Computed values

La₂Si₂O₇ with an amorphous structure, reaction La-O + H2 → La-H + H-O of one molecule with one La-O bond, one bond selected for low TS and product energies, r = 2.36 Å, CN(attacked La) = 7 O, CN(leaving O) = 3 La, angles to the bond at the leaving atom 109° and 110° / rev-vdW-DF2 on r2SCAN+rVV10 geometries (remark: the same calculation in r2SCAN+rVV10 missed its lab check on reaction energies; a learned potential made the glass; other bonds change too; the search is unsure in glasses with a metal; the attacked bond doesn't fully break) / energy of the product minus that of the free molecule plus the empty glass -0.13 eV
reaction HfCp2Cl2* → HfCp2Cl* + Cl* on Si-terminated HfSi(210) (axes b < c < a) / r2SCAN+rVV10//rev-vdW-DF2 (remark: this method puts whole depositions too far uphill) / reaction energy for separately adsorbed reactants and products 0.12 eV